{"compound": "polar orthorhombic hafnium oxide", "space_group": "Pca2_1", "system": "Mg_Hf-Ta_Hf", "method": "PBE0", "remark": "some electrons of Mg_Hf–Ta_Hf(-6) may be the host's own; Mg_Hf–Ta_Hf(-6) may not be converged; some electrons of Ta_Hf(-4) may be the host's own", "pairing energy (Mg_Hf (q = -2) + Ta_Hf (q = -4) → (Mg_Hf–Ta_Hf) (q = -6), positive means attraction) [eV]": -1.04}